We ran LAK on r2SCAN geometries on InGaZnO4 (R3m) with Pb on 6.25% of the In sites (7.7×10²⁰ cm⁻³) (crystal with Ga and Zn in separate layers, periodic array of neutral dopants, at the undoped r2SCAN lattice, no spin-orbit coupling) (remark: not checked against measurements; its carriers are neither clearly free nor bound) and found that its theoretical mean energy of the majority-spin impurity band in the gap (above the valence band edge) is 1.40 eV, its theoretical bottom of the majority-spin impurity band in the gap (above the valence band edge) is 1.18 eV, its theoretical top of the majority-spin impurity band in the gap (above the valence band edge) is 1.45 eV, its filling of the majority-spin impurity band in the gap is 100 %, its share on Pb of the majority-spin impurity band in the gap is 34 % and its share on Pb's neighbors of the majority-spin impurity band in the gap is 51 %. We ran HSE06 on r2SCAN geometries on P-4m2 InAlP2 doped with 1.4×10²¹ cm⁻³ Ge (12.5% of the Al sites) (ordered alloy phase, periodic dopants in the neutral charge state, undoped r2SCAN lattice vectors, spin-orbit effects omitted) (remark: not checked against measurements) and found that its theoretical mean energy of the majority-spin impurity band in the gap (above the valence band edge) is 1.72 eV, its theoretical bottom of the majority-spin impurity band in the gap (above the valence band edge) is 1.38 eV, its theoretical top of the majority-spin impurity band in the gap (above the valence band edge) is 1.82 eV, its filling of the majority-spin impurity band in the gap is 100 %, its share on Ge of the majority-spin impurity band in the gap is 29 % and its share on Ge's neighbors of the majority-spin impurity band in the gap is 43 %. We ran TASK on r2SCAN geometries on Ga-site-doped GaAs (F-43m) with 6.9×10²⁰ Pb atoms per cm³ (3.12% of that sublattice) (neutral dopants in a periodic supercell, undoped r2SCAN lattice parameters, without SOC) (remark: not checked against measurements) and found that its theoretical mean energy of the majority-spin impurity band in the gap (above the valence band edge) is 1.31 eV, its theoretical bottom of the majority-spin impurity band in the gap (above the valence band edge) is 0.85 eV, its theoretical top of the majority-spin impurity band in the gap (above the valence band edge) is 1.43 eV, its filling of the majority-spin impurity band in the gap is 93 %, its share on Pb of the majority-spin impurity band in the gap is 27 % and its share on Pb's neighbors of the majority-spin impurity band in the gap is 48 %. We ran TASK on r2SCAN+rVV10 geometries on germanium-doped γ-InSe, R3m, with Ge substituting for 6.25% of the In atoms (1.1×10²¹ /cm³) (bulk, neutral dopants in a periodic supercell, site with 3 Se and 1 In neighbors above the layer midplane (along z), pristine r2SCAN+rVV10 lattice constants, 3m site symmetry, SOC neglected) (remark: not checked against measurements; another form is close in energy, and other methods may prefer it; its carriers are neither clearly free nor bound) and found that its theoretical mean energy of the majority-spin impurity band in the gap (above the valence band edge) is 1.11 eV, its theoretical bottom of the majority-spin impurity band in the gap (above the valence band edge) is 0.47 eV, its theoretical top of the majority-spin impurity band in the gap (above the valence band edge) is 1.40 eV, its filling of the majority-spin impurity band in the gap is 79 %, its share on Ge of the majority-spin impurity band in the gap is 25 % and its share on Ge's neighbors of the majority-spin impurity band in the gap is 52 %.